MgAgAuGa (space group No. 216)
functional: DFT-r2SCAN
interband ε2 (0.5 eV): 45
interband ε2 (0.75 eV): 30
interband ε2 (1 eV): 15
interband ε2 (1.25 eV): 8.7
interband ε2 (1.5 eV): 12
interband ε2 (2 eV): 29

Rh7SnBi2Te2 (space group No. 12)
functional: DFT-r2SCAN
width of hyperbolic range: 0.00 eV
mean interband ε2 from 800 to 2500 nm: 40

AuSnPSe3 (space group P-1)
functional: r²SCAN+rVV10
electron effective mass: 0.84 m_e

Sc2ZrPtO (space group No. 123)
functional: DFT-r2SCAN
mean Bader basin volume (Sc): 10.8 Å³
mean Bader basin volume (Zr): 14.8 Å³
mean Bader basin volume (Pt): 34.4 Å³
mean Bader basin volume (O): 10.6 Å³